Computed values

| Formula | Space group | Functional | Bulk modulus [GPa] |
|---|---|---|---|
| Ta-Ir-Ga compound Ta4Ir5Ga | C2/m, no. 12 | DFT (LDA) | 301 |
| Re10OsC3N2 | P-6m2 | DFT-r2SCAN | 422 |